Computed values

When CsBiCdTe3 (Cmcm) is calculated with hybrid DFT (HSE06), the calculated least direct gap is 1.50 eV, the calculated band gap with spin-orbit coupling is 0.71 eV and the calculated least direct gap with spin-orbit coupling is 0.86 eV.
When Pt$_3$Pd$_2$Ca (P6/mmm) is calculated with DFT (r2SCAN) (remark: metallic, and in good metals electrons carry most of the heat), the bulk over shear modulus is 2.27, the longitudinal sound speed is 4.52 km/s, the transverse sound speed is 2.38 km/s, the mean sound speed is 2.66 km/s, the Debye temperature is 302 K and the minimum lattice thermal conductivity is 0.75 W/(m K).
We ran r2SCAN+rVV10 shifted to the HSE06 gap on Sn$_2$Cs$_2$Se$_3$ (P-1) and found that its calculated onset above band gap is 0.09 eV, its onset of direct absorption at 10 per μm is 2.27 eV, its direct absorption at 589 nm is 5.0 per μm and its efficiency of an ideal solar cell 0.5 μm thick by direct absorption is 23.2 %.
We ran r2SCAN+rVV10 on AgY$_8$Ge$_3$Te$_4$ (R-3m) and found that its colour CIELAB (L*) is 67, its colour CIELAB (a*) is 0.00, its colour CIELAB (b*) is 4 and its colour CIELAB (C*) is 4.